r²SCAN gives SnOF2 (space group P21) a n(F 2p) per atom summed over filled states of 5.6 and an occupied F 2p band centre relative to the VBM of -3.47 eV.
r²SCAN predicts that Ca4Pt3Au (space group P4/mmm) has a n(Pt 5d) per atom summed over filled states of 9.5, a centre of gravity of the occupied Pt 5d states with respect to the Fermi energy of -2.70 eV, a n(Au 5d) per atom summed over filled states of 9.8 and a centre of gravity of the occupied Au 5d states with respect to the Fermi energy of -4.88 eV.
r²SCAN gives LaScMgGe2 (space group I-4m2) a n(Ge 4s) per atom summed over filled states of 1.5, a centre of gravity of the occupied Ge 4s states with respect to the Fermi energy of -8.62 eV, a n(Ge 4p) per atom summed over filled states of 3.4 and a centre of gravity of the occupied Ge 4p states with respect to the Fermi energy of -2.44 eV.
r2SCAN+rVV10 gives RbSrCdBr5 (space group C2/c) a n(Rb 4p) per atom summed over filled states of 6.0, an occupied Rb 4p band centre relative to the VBM of -8.96 eV, a n(Cd 4d) per atom summed over filled states of 10, an occupied Cd 4d band centre relative to the VBM of -6.92 eV, a n(Br 4p) per atom summed over filled states of 5.7 and an occupied Br 4p band centre relative to the VBM of -0.97 eV.
r²SCAN predicts that Hf2Fe3Si4 (space group Cmce) has a n(Hf 5d) per atom summed over filled states of 3.3, a centre of gravity of the occupied Hf 5d states with respect to the Fermi energy of -3.08 eV, a n(Fe 3d) per atom summed over filled states of 7.0, a centre of gravity of the occupied Fe 3d states with respect to the Fermi energy of -2.31 eV, a n(Si 3p) per atom summed over filled states of 2.9 and a centre of gravity of the occupied Si 3p states with respect to the Fermi energy of -4.35 eV.
r2SCAN+U gives Cs2Cu3SnF12 (space group R-3m) a n(Cs 5p) per atom summed over filled states of 6.0, an occupied Cs 5p band centre relative to the VBM of -5.69 eV, a n(Cu 3d) per atom summed over filled states of 9.1, an occupied Cu 3d band centre relative to the VBM of -2.44 eV, a n(Sn 5s) per atom summed over filled states of 0.5 and an occupied Sn 5s band centre relative to the VBM of -6.79 eV.
r²SCAN gives La2Pt4In3Ge (space group P-4m2) a n(La 5d) per atom summed over filled states of 1.9, a centre of gravity of the occupied La 5d states with respect to the Fermi energy of -2.53 eV, a n(La 4f) per atom summed over filled states of 0.2, a centre of gravity of the occupied La 4f states with respect to the Fermi energy of -1.84 eV, a n(Pt 5d) per atom summed over filled states of 9.0 and a centre of gravity of the occupied Pt 5d states with respect to the Fermi energy of -3.30 eV.
r²SCAN predicts that YRu2Ga2B (space group P4/mmm) has a n(Y 4d) per atom summed over filled states of 1.9, a centre of gravity of the occupied Y 4d states with respect to the Fermi energy of -2.93 eV, a n(Ru 4d) per atom summed over filled states of 7.3, a centre of gravity of the occupied Ru 4d states with respect to the Fermi energy of -2.82 eV, a n(Ga 4s) per atom summed over filled states of 1.0 and a centre of gravity of the occupied Ga 4s states with respect to the Fermi energy of -7.28 eV.
r²SCAN predicts that LaRh3SiB (space group Cmcm) has a n(La 5d) per atom summed over filled states of 1.9, a centre of gravity of the occupied La 5d states with respect to the Fermi energy of -2.80 eV, a n(La 4f) per atom summed over filled states of 0.2, a centre of gravity of the occupied La 4f states with respect to the Fermi energy of -1.87 eV, a n(Rh 4d) per atom summed over filled states of 8.3 and a centre of gravity of the occupied Rh 4d states with respect to the Fermi energy of -3.02 eV.
r²SCAN gives YMn5Al7 (space group Cm) a n(Y 4d) per atom summed over filled states of 2.3, a centre of gravity of the occupied Y 4d states with respect to the Fermi energy of -2.34 eV, a n(Mn 3d) per atom summed over filled states of 5.8, a centre of gravity of the occupied Mn 3d states with respect to the Fermi energy of -2.50 eV, a n(Al 3p) per atom summed over filled states of 2.4 and a centre of gravity of the occupied Al 3p states with respect to the Fermi energy of -3.48 eV.
r2SCAN+rVV10 gives C10H24Br6Ga2P2 (space group P-1) a n(Ga 4s) per atom summed over filled states of 1.0, an occupied Ga 4s band centre relative to the VBM of -6.65 eV, a n(Ga 4p) per atom summed over filled states of 1.7, a n(C 2p) per atom summed over filled states of 3.4, a n(P 3p) per atom summed over filled states of 2.9 and a n(H 1s) per atom summed over filled states of 0.7.
r2SCAN+U predicts that Bi-2223 (Sr2Ca2Bi2Cu3O10) has a n(O 2p) per atom summed over filled states of 5.2 and a centre of gravity of the occupied O 2p states with respect to the Fermi energy of -3.13 eV.